PBE+D3(BJ) gives trigonal Ga4Se3S (No. 156) a volume of 23.7 Å³ per atom.
GGA-PBEsol predicts that monoclinic SnGe3S4 (No. 6) (-1% strain applied along the [100] axis) has a volume of 20.6 Å³ per atom.